Formula & Symmetry & System & Theory & Remark & E$_{em}$^vert (h⁺ capture, initial q = -1) [eV] & Vertical photoionization energy for hole emission from charge state 0 [eV] \\
\hline
monoclinic HfO$_2$ & P2$_1$/c & lead at the hafnium position, net spin 0 μB at charge 0 and 1 μB at charge -1 & hybrid DFT (HSE06) & one charge is never the lowest (negative U); the host also self-traps holes; such energies were too low in their lab check & 2.21 & 4.55 \\